## Ru(hfac)2(CO)2 adsorbed on Ru(0001) precovered with 5.0 O per nm², 1.59 nm² cell, hfac: hexafluoroacetylacetonate
optB88-vdW//rev-vdW-DF2 results
remark: the same calculation in rev-vdW-DF2 missed its lab check on clean surfaces
energy of adsorption (negative = exothermic): -2.35 eV
ΔΔE_ads vs. clean surface (positive = weaker binding): 1.13 eV